First-principles data

Compound, Case, Functional, Remark, Result
clean amorphous Al2O3 surface, "one impact of a neutral 35 eV Ar atom, incidence angle 0° from the normal, aimed 0.1 Å from the highest Al, line passing an Al (0.5 Å below the top) at 0.10 Å and an O (at the top) at 1.69 Å, 0 K", r²SCAN molecular dynamics, "not checked against measurements; one trajectory, not a mean; a learned potential made the glass", "number of unrestored bonds in the slab between the remaining atoms, after relaxing 2; number of bonds formed in the slab between the remaining atoms after relaxation 4"
single free-standing layer of hexagonal BN, "one impact of a neutral 25 eV Kr atom, incident along the normal, aimed at a point 0.1 Å from the highest B atom, on a line that passes 0.10 Å from B at the top and 1.38 Å from N at the top, slab at 0 K", r²SCAN molecular dynamics, "not checked against measurements; one trajectory, not a mean", number of substrate bonds left broken 0.00